crystal	space group	system	theory	remark	result
ruthenium monosilicide	Pm-3m	Mo dissolved, chemical potentials bounded by the elemental phases or spontaneous vacancy formation, competing compounds not considered	r2SCAN	not checked against measurements; this route is in doubt	equilibrium Ea for interstitial diffusion from the ground-state site, Ru-rich 9.50 eV; equilibrium Ea for interstitial diffusion from the ground-state site, Si-rich 9.77 eV
antiparallel MgBr₂ (top)/SnSe₂ (bottom) bilayer during a lateral shift from AbC AcB to AbC BaC stacking	-	stacking listed bottom to top, anions in uppercase, layers strained to a common in-plane lattice constant	optB86b-vdW	not checked against measurements	in-plane lattice parameter a 3.829 angstrom; change in the vacuum-to-vacuum electric potential difference, top minus bottom -12.1 mV; switchable out-of-plane polarization P_2D (half the absolute change in dipole per area) 0.054 pC/m
RhSi	Pnma	Hf on Si's site, rich limits set by the pure elements or spontaneous vacancies, ignoring other compounds	optB86b-vdW on r²SCAN geometries	not checked against measurements	defect formation energy of dissolved Hf, Rh-rich chemical potentials, bulk Hf reference -0.40 eV; defect formation energy of dissolved Hf, Si-rich chemical potentials, bulk Hf reference 1.17 eV
Si(001)-(2×1):H	-	neutral Al atom on Si's site, 2.36 nm² supercell	RPBE//r²SCAN+rVV10	r2SCAN+rVV10 missed its lab check; a state is metallic, and so sensitive to the k-mesh	E_seg(9→6), negative if favourable -0.01 eV; segregation energy from the ninth atomic layer to the top atomic layer, with that site's H gone to the gas as ½ H2 (negative if favourable) -0.29 eV
(101) surface of α-cristobalite SiO₂ with 4.9 Q³ silanols/nm²	-	band of the bend of OH bonded to Si (mixed with the Si-O stretch of OH bonded to Si; motion of the slab's own bonds; the higher in wavenumber of 2 such; one mode per cell) at the reacting site before the step O-HfCl3* + O → O-HfOCl2* + Cl (earlier: HfCl4 binds at O-H and loses Cl as HCl), cell area 1.6 nm²	PBEsol	not checked against measurements	infrared intensity I⊥ (per cell, field perpendicular to the surface plane) 2.1 km/mol
reaction Ni(tmeda)(C2H5)Cl* + H* → Ni(tmeda)Cl* + C2H6* on Al-terminated Ni2Al3(10-11)	-	tmeda: tetramethylethylenediamine	harmonic transition-state theory on optB88-vdW//rev-vdW-DF2	the same calculation in rev-vdW-DF2 missed its lab check on barriers	log10(k_rev/s⁻¹) at 300 °C, per site at unit coverages -10.2
N* on Mo(110) with 8.9 pre-adsorbed Cl* per nm²	-	surface cell area 1.12 nm²	optB88-vdW//rev-vdW-DF2	the same calculation in rev-vdW-DF2 missed its lab check on clean surfaces; the layer rearranges into a higher form than its reference, and a lower one may exist	formation energy with NH₃(g) and H₂(g) as reference states -0.17 eV; coverage-induced change in adsorption energy from the clean surface (positive if weaker) 0.84 eV
In-N bond-breaking step in wet etching of InN (modeled by the In(OH)F(H₂O)-NHIn(OH)₂(H₂O) cluster) by liquid water	-	pure-water hydrolysis, 3 explicit water molecules added	ωB97M-V/SMD//B3LYP-D4	this method missed its lab check; includes the metal's uptake of water; the metal may hold too few waters; forms with a further bridge, which can be much lower, were left out	electronic energy of the transition state relative to the separated reactants (In-N breaks and H transfer) -44.8 kJ/mol